DFT results

| formula | functional | remark | result |
|---|---|---|---|
| loss of one H atom from adsorbed CH3CH2CH2CH to the Ru(10-11) surface, leaving CH3CH2CH2C* and H* | harmonic transition-state theory on r2SCAN+rVV10//rev-vdW-DF2 | the same calculation in rev-vdW-DF2 missed its lab check on barriers | log10 k_fwd (s⁻¹) at 200 °C 12.3; log10 k_fwd (s⁻¹) at 300 °C 12.5; log10 k_fwd (s⁻¹) at 400 °C 12.6; log10 of the reverse reaction rate per site in s⁻¹ at unit coverages and 300 °C 2.5 |
| Langmuir–Hinshelwood step cyclo[C(CHCH2)CHCHCHCHCH](a) + O(a) → cyclo[C(CHCH)CHCHCHCHCH](a) + OH(a) over Mo(111) | harmonic transition-state theory on rev-vdW-DF2 | this method missed its lab check on barriers | log10 of the forward reaction rate per site in s⁻¹ at unit coverages and 200 °C 3.3; log10 of the forward reaction rate per site in s⁻¹ at unit coverages and 300 °C 5.0; log10 of the forward reaction rate per site in s⁻¹ at unit coverages and 400 °C 6.2; log10 of the reverse reaction rate per site in s⁻¹ at unit coverages and 300 °C 9.9 |